Calculated properties

| compound | symmetry | system | functional | remark | substitution energy [eV] |
|---|---|---|---|---|---|
| beta-zinc molybdenum oxide | - | Zn-site vanadium, 1 out of 4 | PBEsol | - | -1.44 |
| Ag<sub>3</sub>AsO<sub>4</sub> (trisilver arsenate) | R3c | O-site S (SO) (1-fold site), 1 out of 16 | rMS-RPBEl | doubtful: it includes the strain energy of another functional's geometry | 0.72 |
| YPdGa<sub>2</sub> | Cmcm | Ga-site Cd (CdGa), 1 out of 16 | PET-OMAD-S (machine-learned potential) | doubtful: the cell isn't fully relaxed | 0.78 |
| Fe<sub>5</sub>Al<sub>6</sub> | C2/m | Fe-site Cr (CrFe) (8-fold site), 1 out of 15 | vdW-DF2 | - | 1.08 |
| NbFeIrNi | Pmmm | Pd substituting for Ni, 1 in 8 | r2SCAN | - | 0.05 |
| L12 NbRu<sub>3</sub> | Pm-3m | Ru-site Pb (PbRu), 1 out of 24 | PBEsol | doubtful | 0.76 |
| MgMoIr2 | P4/mmm | Pd substituting for Ir, 1 in 16 | r2SCAN | - | 0.06 |
| NbVO5 | Pnma | Br substituting for O (site 3 of 4), 1 in 20 | mBEEF | doubtful: it includes the strain energy of another functional's geometry | 2.94 |